Computed values

ωB97X-D3(BJ) run on gas-phase oxidative addition NbCp(CO)3 + NH3 → NbH(NH2)Cp(CO)3 finished: N-H distance (broken bond, in the product) = 2.62 Å, N-H Mayer bond order (broken bond, in the product) = 0.00, Nb-N distance (new bond in the product) = 2.13 Å, Nb-N Mayer bond order (new bond in the product) = 0.96, Nb-H distance (new bond in the product) = 1.80 Å, Nb-H Mayer bond order (new bond in the product) = 0.77
ωB97X-D3(BJ) run on gas-phase MoCl4 + NH3 → MoH(NH2)Cl4 oxidative addition transition state, singlet-state reaction finished: N-H distance (breaking bond) = 1.44 Å, N-H Mayer bond order (breaking bond) = 0.29, Mo-N distance (forming bond) = 1.99 Å, Mo-N Mayer bond order (forming bond) = 0.99, Mo-H distance (forming bond) = 1.65 Å, Mo-H Mayer bond order (forming bond) = 0.62
PBE0-D3(BJ) run on gaseous NH2I finished: N-H distance (centre to ligand) = 1.016 Å, N-I distance (centre to ligand) = 2.058 Å, intrinsic atomic orbital charge on the central N = -0.82 e, Bader charge on the central N = -1.01 e
ωB97X-D3(BJ) run on gaseous NHCl2, name: dichloroamine finished: N-H distance = 1.018 Å, N-Cl distance (center to ligand) = 1.731 Å, Cl-N-Cl angle = 110 degrees, Cl-N-H angle = 103 degrees
ωB97X-D3(BJ) run on the reactant complex of the gas-phase oxidative addition Ru(cod)(CO)2 + NH3 → RuH(NH2)(cod)(CO)2, singlet; cod: 1,5-cyclooctadiene finished: N-H distance (bond that the reaction breaks) = 1.02 Å, N-H Mayer bond order (bond that the reaction breaks) = 0.97, Ru-N distance (bond that the reaction forms) = 2.17 Å, Ru-N Mayer bond order (bond that the reaction forms) = 0.43, Ru-H distance (bond that the reaction forms) = 2.68 Å, Ru-H Mayer bond order (bond that the reaction forms) = 0.00
ωB97X-D3(BJ) run on gas-phase oxidative addition Rh(C2H4)(acac) + NH3 → RhH(C2H4)(acac)(NH2), acac: acetylacetonate finished: N-H distance (broken bond, in the product) = 2.73 Å, N-H Mayer bond order (broken bond, in the product) = 0.04, Rh-N distance (new bond in the product) = 1.93 Å, Rh-N Mayer bond order (new bond in the product) = 1.04, Rh-H distance (new bond in the product) = 1.50 Å, Rh-H Mayer bond order (new bond in the product) = 0.93
ωB97X-D3(BJ) run on reactant complex of the gas-phase oxidative addition MoCp(CO)(NO) + NH3 → MoH(NH2)Cp(CO)(NO), singlet state finished: N-H distance (bond that the reaction breaks) = 1.01 Å, N-H Mayer bond order (bond that the reaction breaks) = 0.97, Mo-N distance (bond that the reaction forms) = 2.26 Å, Mo-N Mayer bond order (bond that the reaction forms) = 0.40, Mo-H distance (bond that the reaction forms) = 2.73 Å, Mo-H Mayer bond order (bond that the reaction forms) = 0.00
ωB97X-D3(BJ) run on oxidative addition reaction CuI + NH3 → CuH(NH2)I in the gas phase (remark: a species has a lower, rearranged form; a species is a high-lying triplet, not what would really form) finished: N-H distance (broken bond, in the product) = 2.74 Å, N-H Mayer bond order (broken bond, in the product) = 0.03, Cu-N distance (new bond in the product) = 1.89 Å, Cu-N Mayer bond order (new bond in the product) = 0.62, Cu-H distance (new bond in the product) = 1.51 Å, Cu-H Mayer bond order (new bond in the product) = 0.84
ωB97X-D3(BJ) run on gaseous NH2Br⁺, doublet, cation of: bromoamine finished: N-H distance (center to ligand) = 1.018 Å, N-Br distance = 1.734 Å, Br-N-H angle = 120 degrees, H-N-H angle = 121 degrees
ωB97X-D3(BJ) run on encounter complex of CuI and NH3 en route to the oxidative-addition product CuH(NH2)I in the gas phase, singlet state finished: N-H distance (bond that the reaction breaks) = 1.02 Å, N-H Mayer bond order (bond that the reaction breaks) = 0.97, Cu-N distance (bond that the reaction forms) = 1.97 Å, Cu-N Mayer bond order (bond that the reaction forms) = 0.49, Cu-H distance (bond that the reaction forms) = 2.53 Å, Cu-H Mayer bond order (bond that the reaction forms) = 0.00
ωB97X-D3(BJ) run on reactant complex of the gas-phase oxidative addition Ru(PhEt) + NH3 → RuH(PhEt)(NH2), triplet; PhEt: ethylbenzene finished: N-H distance (bond that the reaction breaks) = 1.01 Å, N-H Mayer bond order (bond that the reaction breaks) = 0.98, Ru-N distance (bond that the reaction forms) = 2.23 Å, Ru-N Mayer bond order (bond that the reaction forms) = 0.32, Ru-H distance (bond that the reaction forms) = 2.75 Å, Ru-H Mayer bond order (bond that the reaction forms) = 0.00
ωB97X-D3(BJ) run on the transition state of the gas-phase oxidative addition Ir(C2H4)Cp + NH3 → IrH(C2H4)(NH2)Cp, singlet path finished: N-H distance (breaking bond) = 1.43 Å, N-H Mayer bond order (breaking bond) = 0.27, Ir-N distance (forming bond) = 2.12 Å, Ir-N Mayer bond order (forming bond) = 0.64, Ir-H distance (forming bond) = 1.61 Å, Ir-H Mayer bond order (forming bond) = 0.64
ωB97X-D3(BJ) run on Rh(acac)(CO) + NH3 → RhH(acac)(NH2)(CO) (gas-phase oxidative addition), acac: acetylacetonate (remark: a species has a lower, rearranged form) finished: N-H distance (broken bond, in the product) = 2.70 Å, N-H Mayer bond order (broken bond, in the product) = 0.04, Rh-N distance (new bond in the product) = 1.94 Å, Rh-N Mayer bond order (new bond in the product) = 1.07, Rh-H distance (new bond in the product) = 1.50 Å, Rh-H Mayer bond order (new bond in the product) = 0.96
ωB97X-D3(BJ) run on reactant complex of the gas-phase oxidative addition Ru(dmbd)(CO)2 + NH3 → RuH(dmbd)(NH2)(CO)2, singlet; dmbd: 2,3-dimethylbutadiene finished: N-H distance (bond that the reaction breaks) = 1.01 Å, N-H Mayer bond order (bond that the reaction breaks) = 0.97, Ru-N distance (bond that the reaction forms) = 2.23 Å, Ru-N Mayer bond order (bond that the reaction forms) = 0.35, Ru-H distance (bond that the reaction forms) = 2.73 Å, Ru-H Mayer bond order (bond that the reaction forms) = 0.00
ωB97X-D3(BJ) run on Ir(acac)(CO) + NH3 → IrH(acac)(NH2)(CO) (gas-phase oxidative addition), acac: acetylacetonate (remark: a species has a lower, rearranged form) finished: N-H distance (broken bond, in the product) = 2.99 Å, N-H Mayer bond order (broken bond, in the product) = 0.05, Ir-N distance (new bond in the product) = 1.94 Å, Ir-N Mayer bond order (new bond in the product) = 1.10, Ir-H distance (new bond in the product) = 1.55 Å, Ir-H Mayer bond order (new bond in the product) = 0.95
ωB97X-D3(BJ) run on gaseous NHF2, name: difluoroamine finished: N-H distance = 1.027 Å, N-F distance (center to ligand) = 1.386 Å, F-N-F angle = 104 degrees, F-N-H angle = 101 degrees